Calculated properties

Within HSE06, a Si dangling bond (backed by three C) with N in place of the Si near the interface of nitrided SiO2 on the polar faces of 4H-SiC (0.7 Å into the 4H-SiC from interface 1, the Si face, (0001), of 4H-SiC against nitrided SiO2) (remark: one site in one model; one charge is only metastable; this method missed its lab check) is found to have a defect level (+2/+1) above EV of 4H-SiC of -0.27 eV, a defect level (0/-1) above EV of 4H-SiC of 3.17 eV and a defect level (-1/-2) above EV of 4H-SiC of 3.33 eV.